Cs₂BaPu₂O₇ (No. 139) by hybrid DFT (HSE06) → calculated least direct gap 2.92 eV
C8H7NO2S (P21/c) by r2SCAN+rVV10 → calculated least direct gap 3.66 eV
LiTlZrSe₃ (No. 11) by hybrid DFT (HSE06) → calculated least direct gap 1.40 eV, calculated band gap with spin-orbit coupling 1.32 eV, calculated least direct gap with spin-orbit coupling 1.35 eV
BeSc₆Br₁₀ (No. 2) by hybrid DFT (HSE06) → calculated least direct gap 0.61 eV
CuMn₃Cr₂(PO₄)₆ (No. 1) by hybrid DFT (HSE06) → calculated least direct gap 0.97 eV
Sr11Ir4O24 (I41/a) by hybrid DFT (HSE06) → calculated least direct gap 0.74 eV
Rb₂VCl₆ (No. 71) by hybrid DFT (HSE06) → calculated least direct gap 2.32 eV
Rb₃TlNp₂S₆ (No. 12) by r2SCAN+rVV10 → calculated least direct gap 0.81 eV, calculated band gap with spin-orbit coupling 0.70 eV